Compound & Symmetry & Theory & Result \\
\hline
Ca2Pt4Al3Ge & P-4m2 & r2SCAN meta-GGA & bare conduction-electron plasma energy E$_{p}$ 4.47 eV; minimum Drude plasma frequency over polarization directions 3.09 eV; ħω of the lowest plasmon 13.72 eV; −ε$_{1}$/ε$_{2}$ at 633 nm 0.54; solar absorptivity of the opaque material 32 %; visible light transmittance of a 10 nm film 29 % \\
Y$_{6}$Rh$_{2}$In & Immm, no. 71 & r2SCAN meta-GGA & magnetization M 0.00 Bohr magnetons per atom \\